Computed values

tetragonal MgZnC<sub>4</sub>N<sub>4</sub>S<sub>4</sub> (I-4)
functional: PBEsol
elastic stiffness coefficient c<sub>33</sub>: 2.27 GPa
elastic stiffness coefficient c<sub>44</sub>: 2.65 GPa
Poisson's ratio (Voigt–Reuss–Hill average): 0.257
longitudinal wave speed c<sub>L</sub> in a polycrystal: 1.969 km s⁻¹
transverse sound velocity v<sub>t</sub> of the polycrystalline aggregate: 1.126 km s⁻¹
Θ<sub>D</sub> (elastic): 132.9 K

rhombohedral Sn<sub>2</sub>Ge<sub>3</sub>SSe<sub>4</sub> (R3m)
functional: PBEsol
unit-cell parameter a: 3.997 Å
c-axis length: 50.02 Å
crystallographic density D<sub>x</sub>: 5.782 g/cm³
mean distance to the closest neighbouring atom: 2.745 Å

tetragonal Al<sub>4</sub>PAs<sub>2</sub>Sb (I-4)
functional: r2SCAN
heat of formation: -0.53 eV atom⁻¹

hexagonal Ir<sub>5</sub>In (P-62m), constrained to the Pt<sub>5</sub>In lattice
functional: revTPSS
mean density of states in a window of roughly ±0.2 eV centred on E<sub>F</sub>: 0.947 states/eV per atom

triclinic PN<sub>2</sub>F<sub>5</sub> (P1)
functional: HSE06+D3(BJ)
remark: without LO-TO splitting
ω<sub>max</sub>(Γ): 2474 cm-1

Cd8S6TeSe (Pm)
functional: HSE06
theoretical VBM–CBM gap: 1.87 eV

rhombohedral Ga<sub>2</sub>Al<sub>3</sub>PBi<sub>4</sub> (R3m)
functional: r2SCAN
heat of formation: -0.07 eV atom⁻¹

orthorhombic ZnHgSe<sub>2</sub> (Cmmm)
functional: Stillinger-Weber (force field)
VRH shear modulus G: 19.60 GPa
isotropic Young's modulus in the Voigt–Reuss–Hill (VRH) scheme: 53.03 GPa
ω<sub>max</sub>(Γ) of the simulation cell: 345.6 cm-1
formation energy referenced to the P42/mnm phases of HgSe and ZnSe: 8.952 meV/atom
Poisson's ratio (Voigt–Reuss–Hill average): 0.352
longitudinal wave speed c<sub>L</sub> in a polycrystal: 3.676 km s⁻¹

Li2GeO3 (P212121)
functional: SevenNet-0 (machine-learned potential)
heat of formation: -1.92 eV atom⁻¹

tetragonal Zr<sub>2</sub>Al (I4/mmm), constrained to the Ti<sub>2</sub>Al lattice
functional: HISS+SOC
mean density of states in a window of roughly ±0.2 eV centred on E<sub>F</sub>: 0.385 states/eV per atom
mean Fermi speed: 6.404 10⁵ m/s

orthorhombic La<sub>2</sub>PtNiZn<sub>4</sub> (Amm2)
functional: r2SCAN
V/N: 19.4 Å3/atom

monoclinic Ag<sub>2</sub>PbCl<sub>4</sub> (C2/m)
functional: MS0
V/N: 28.2 Å3/atom